HSE06 on r²SCAN geometries run on InGaZnO4 (amorphous), O atom (bonded to 1 In and 2 Ga; 3.47 Å from the defect) at interstitial H (charge -1; as H on metal; nearest metals Ga at 1.8 Å, In at 2.0 Å, Zn at 2.3 Å, Ga at 2.9 Å and In at 3.2 Å) (remark: such values missed their lab check; a learned potential made the glass; usually not the lowest form at this charge; includes a lasting rearrangement of the glass) finished: oxygen-17 quadrupolar coupling C_Q = 5.90 MHz
optB88-vdW//rev-vdW-DF2 run on H2 dissociation (H2* → 2 H*) on Ru(10-15) with 5.9 preadsorbed C2H5 per nm², surface cell area 1.35 nm² (remark: the same calculation in rev-vdW-DF2 missed its lab check on clean surfaces' barriers; the barrier may be too high, as the path starts above the reactants' lowest state; counts from the reactant's rearranged layer; the top may be too high, as its layer is in a higher form than the reactant's; the search may have missed a lower arrangement of the layer) finished: transition-state energy relative to the gas-phase reactant = 0.32 eV, coverage-induced shift of the transition-state energy from its clean-surface value, both relative to the gas phase = 0.75 eV
optB88-vdW//rev-vdW-DF2 run on the reaction SiC* → C* + Si* on Si-terminated C54-TiSi2(111) (remark: not checked against measurements; the surface itself rearranges) finished: ΔE_rxn (species adsorbed separately) = 0.52 eV
PBEsol run on P21/c Hf0.5Zr0.5O2 co-doped with 6.25% La and 3.12% Ti on the cation sublattice, charge-compensated by vacancies on 1.56% of O sites, no applied stress, one SQS realization with cell contents Zr15Hf14La2TiO63 (remark: not checked against measurements) finished: orientationally averaged ε∞ = 5.14
r²SCAN on r²SCAN+rVV10 geometries run on pristine Cu(111), reacted F2 (split into 2 × F (on Cu)), adsorbate coverage of 1.14 per nm² (remark: other products may be lower) finished: work function after adsorption = 5.25 eV
r²SCAN+rVV10 run on dehydrated amorphous SiO2 with 1.4 free OH groups per nm² and strained, exposed Si atoms, reaction HfCl4 → HfCl3* + Cl*, 1.45 nm² supercell (remark: not checked against measurements; one patch of a glass that a learned potential made; other bonds change too; the slab has a lower form) finished: adsorbed-product state energy with respect to the isolated reactants = -2.37 eV
LAK on r²SCAN geometries run on C2/m β-Ga2O3 with 2.5% Ti substitution on the Ga sublattice (9.5×10²⁰ dopants/cm³), r2SCAN cell dimensions of the dopant-free crystal, periodic neutral dopants on 6-coordinate sites with O ligands, spin-orbit effects excluded (remark: not checked against measurements; dopant states pin the Fermi level, so the carrier count is an estimate) finished: mean energy of the lowest majority-spin Ti d level in the conduction band (above the valence band edge) = 3.41 eV, bottom of the lowest majority-spin Ti d level in the conduction band (above the valence band edge) = 3.40 eV, top of the lowest majority-spin Ti d level in the conduction band (above the valence band edge) = 3.41 eV, lowest majority-spin Ti d-level occupancy in the CB = 93 %, share on Ti of the lowest majority-spin Ti d level in the conduction band = 89 %
r²SCAN run on beta-Si3N4 in P63/m, C on Si's site next to Mg on Si's site, charge -2, C1 symmetry, local vibrational mode: the 2nd highest of 3 found about its light atoms (remark: further local modes may be missing) finished: harmonic vibrational frequency = 1197 cm⁻¹, harmonic wavenumber ν̃ with the defect's carbon-12 atom replaced by carbon-13 = 1190 cm⁻¹